Calculated properties

Formula, Symmetry, Case, Functional, Remark, Result, experiment
wurtzite CdSe, P63mc, -, PBE0@PBE, -, calculated E_gap 2.18 eV, band gap 1.74 eV (hexagonal)
Ge1 Si11, "C2, #5", +0.75% shear strain between [100] and [010], r²SCAN, doubtful, CBM effective mass 0.28 m0, -